formula, space group, system, functional, remark, surface energy σ [J m⁻²]
tantalum aluminum carbide (Ta2AlC), No. 160, "(11-20) surface plane, d_slab = 9.2 Å", r²SCAN+D3(BJ)-ATM+SOC, doubtful: it includes the strain energy of another functional's geometry, 3.19
Ru-Pt compound Ru6Pt, No. 166, "(11-20) surface plane, d_slab = 6.7 Å", r2SCAN, -, 2.84